a single Hf adatom on Si(100)-(2×1), with one Cl on each dimer atom was studied in r2SCAN+rVV10 (remark: probably depends on the cell's size), where its shortest distance to an Si atom at the transition state of the lowest-barrier hop equals 2.61 angstrom, its perpendicular height at the transition state for the most favourable hop, referenced to the clean surface's highest atom equals -1.83 angstrom and its absolute Hirshfeld spin moment of the adatom at the saddle point of the easiest hop equals 0.01 Bohr magnetons.